Calculated properties

Calculations on gaseous PdF3 (name: palladium trifluoride) with ωB97X-D3(BJ) yield an energy of zero-point vibrations of 0.151 eV.
With ωB97X-D3(BJ), we obtain for gaseous TaCl(OMe)⁻ (triplet, anion of: chloro(methoxo)tantalum) (remark: a ground state's spin is unsure) an energy of zero-point vibrations of 1.144 eV, a harmonic frequency of the softest vibrational mode of 41 cm^-1 and a highest ν_harm of 3048 cm^-1.
Calculations on gaseous SiCl2(SMe)⁺ (singlet, cation of: dichloro(methanethiolato)silicon) with ωB97X-D3(BJ) yield an energy of zero-point vibrations of 1.208 eV, a harmonic frequency of the softest vibrational mode of 84 cm^-1 and a highest ν_harm of 3224 cm^-1.
Calculations on gaseous GaCl2(Me-amd) (name: dichloro(N,N'-dimethylacetamidinato)gallium) with ωB97X-D3(BJ) yield an energy of zero-point vibrations of 3.680 eV.
Calculations on gaseous SCl2 (name: sulfur dichloride) with ωB97X-D3(BJ) yield an energy of zero-point vibrations of 0.082 eV.
Calculations on gaseous Zr(NHMe)(OMe)3⁻ (doublet, anion of: trimethoxo(methylamido)zirconium) with ωB97X-D3(BJ) (remark: the ion is at best metastable) yield an energy of zero-point vibrations of 4.772 eV.
With ωB97X-D3(BJ), we obtain for gaseous Ni(N2)⁻ (doublet, in loosely held pieces, anion of: (dinitrogen)nickel) an energy of zero-point vibrations of 0.160 eV.
With ωB97X-D3(BJ), we obtain for gaseous FeCl2(CO)2 (name: dicarbonyldichloroiron) an energy of zero-point vibrations of 0.447 eV, a harmonic frequency of the softest vibrational mode of 39 cm^-1 and a highest ν_harm of 2285 cm^-1.
Calculations on gaseous SiMe2(OMe) (name: methoxodimethylsilicon) with ωB97X-D3(BJ) yield an energy of zero-point vibrations of 3.165 eV.
Calculations on gaseous RuF2(CO)2⁻ (doublet, anion of: dicarbonyldifluororuthenium) with ωB97X-D3(BJ) yield an energy of zero-point vibrations of 0.558 eV, a harmonic frequency of the softest vibrational mode of 56 cm^-1 and a highest ν_harm of 2084 cm^-1.
Calculations on gaseous CuCl(N2) (name: chloro(dinitrogen)copper) with ωB97X-D3(BJ) yield an energy of zero-point vibrations of 0.246 eV, a harmonic frequency of the softest vibrational mode of 77 cm^-1 and a highest ν_harm of 2479 cm^-1.
Calculations on gaseous SO2(OH)⁻ (singlet, anion of: hydroxodioxosulfur) with ωB97X-D3(BJ) yield an energy of zero-point vibrations of 0.582 eV, a harmonic frequency of the softest vibrational mode of 197 cm^-1 and a highest ν_harm of 3789 cm^-1.
With ωB97X-D3(BJ), we obtain for gaseous GeF2⁻ (doublet, anion of: difluorogermylene) an energy of zero-point vibrations of 0.080 eV.
With ωB97X-D3(BJ), we obtain for gaseous ZrCl(NMe2)2⁻ (singlet, anion of: chlorobis(dimethylamido)zirconium) an energy of zero-point vibrations of 4.431 eV.
Calculations on gaseous MoOS2⁺ (doublet, rearranged, cation of: oxodisulfidomolybdenum) with ωB97X-D3(BJ) yield an energy of zero-point vibrations of 0.172 eV.
With ωB97X-D3(BJ), we obtain for gaseous TiF2Cl2⁻ (doublet, anion of: dichlorodifluorotitanium) an energy of zero-point vibrations of 0.168 eV, a harmonic frequency of the softest vibrational mode of 76 cm^-1 and a highest ν_harm of 668 cm^-1.